| Formula | Space group | Method | Result |
|---|---|---|---|
| MoAgAsS | P-3m1, no. 164 | r²SCAN+rVV10 | volume 18.6 A^3/atom |
| InHfSbS5 | P21/m | r²SCAN+rVV10 | volume 25.8 A^3/atom |
| SrAcFe3O7 | P21, no. 4 | r2SCAN meta-GGA | net magnetic moment μ 0.00 μB/atom |
| CuFeSc2O5 | Pmn21, no. 31 | r²SCAN+U | max. atomic moment 3.81 μB; volume magnetization μ_0M 0.00 T; min(E_non-FM) − E_FM -65.5 meV per magnetic atom |